Calculated properties

α-cristobalite SiO2(101) with a single-silanol density of 4.9 nm⁻², band of the O-H stretch of weakly hydrogen-bonded OH bonded to Si (the 3rd highest in wavenumber of 3 such; one mode per cell) at the reacting site after the step O-H* + HfCp2Cl2 → O-Hf(C5H5)2Cl* + HCl, 1.6 nm² cell by rev-vdW-DF2 (remark: the product may have lower forms) -> average interatomic distance in the bonds that stretch 0.979 angstrom
β-Si3N4(0001) with surface densities of 6.0 nm⁻² for NH2 and 6.0 nm⁻² for NH, band of the C-C stretch of CH2 bonded to C and Ru (mixed with the umbrella of CH3 bonded to C; scissor of CH2 bonded to C and Ru; the higher in wavenumber of 2 such; one mode per cell) at the reacting site after the step Ru(dmbd)(CO)3 → Ru(dmbd)(CO)2* + CO (dmbd = 2,3-dimethylbutadiene), 1.5 nm² cell by DFT (PBEsol) (remark: the product may have lower forms) -> average interatomic distance in the bonds that stretch 1.446 angstrom
otherwise H-terminated Si(110), band of the Si-H stretch of SiH bonded to three Si (2 modes per cell) beside the reacting site before the step SiH2Cl2(g) → SiH2Cl* + Cl* (at two bonded surface atoms (bare Si and bare Si)), 1.3 nm² cell by rev-vdW-DF2 -> average interatomic distance in the bonds that stretch 1.507 angstrom
Ru(0001) with 0.25 ML of O in hcp hollows, (2×2), band of the antisymmetric C-H stretch of CH3 bonded to O (2 modes per cell) at the reacting site after the step MeOH → OMe* + H* (MeOH dissociates at a bond to H), 1.0 nm² cell by r2SCAN+rVV10 (remark: the product may have lower forms) -> average interatomic distance in the bonds that stretch 1.093 angstrom, Cartesian force constant of the bonded pair projected onto the bond axis 30.1 eV/Å²
amorphous InGaZnO4 with 6.9 OH per nm², band of the Si-O stretch of O bonded to Ga and Si (mixed with the Ga-O stretch of O bonded to Ga and Si; one mode per cell) at the reacting site before the step O-SiH3* + H2O → O-SiH2(OH)* + H2 (earlier: SiH3(NiPr2) binds at O-H and loses NiPr2 as HNiPr2), 1.2 nm² cell by r2SCAN+rVV10 (remark: one small patch, and a learned potential made the glass) -> average interatomic distance in the bonds that stretch 1.620 angstrom, Cartesian force constant of the bonded pair projected onto the bond axis 28.8 eV/Å², relative weight of the specified vibration in the band 59 %
hydroxylated α-Al2O3(0001), with 15.3 bridging OH per nm², band of the antisymmetric C-H stretch of CH3 bonded to Si (6 modes per cell) at the reacting site before the step O-SiMe3* + TiCl4 → O-TiCl3* + SiMe3Cl (earlier: SiMe3(NMe2) binds at O-H and loses NMe2 as HNMe2), 1.4 nm² cell by DFT (PBEsol) -> average interatomic distance in the bonds that stretch 1.105 angstrom
clean hexagonal La2O3(0001), band of the antisymmetric Mo-O stretch of O bonded to La and Mo (2 modes per cell) at the reacting site after the step MoO2Cl2 → MoO2Cl* + Cl*, 1.2 nm² cell by DFT (PBEsol) (remark: the product may have lower forms) -> average interatomic distance in the bonds that stretch 1.770 angstrom
bare (110)-oriented Mo, band of the symmetric Mo-F stretch of F bonded to three Mo (one mode per cell) at the reacting site after the step WF6 → WF5* + F*, 1.1 nm² cell by rev-vdW-DF2 (remark: the product may have lower forms) -> average interatomic distance in the bonds that stretch 2.192 angstrom
a-HfO2 with 6.7 surface OH sites per nm², band of the O-H stretch of OH bonded to two Hf (the lower in wavenumber of 2 such; one mode per cell) at the reacting site after the step O-HfCl3* + H2O → O-HfCl2(OH)* + HCl (earlier: HfCl4 binds at O-H and loses Cl as HCl), 1.2 nm² cell by r2SCAN+rVV10 (remark: one small patch, and a learned potential made the glass; the product may have lower forms) -> average interatomic distance in the bonds that stretch 0.968 angstrom, Cartesian force constant of the bonded pair projected onto the bond axis 47.2 eV/Å²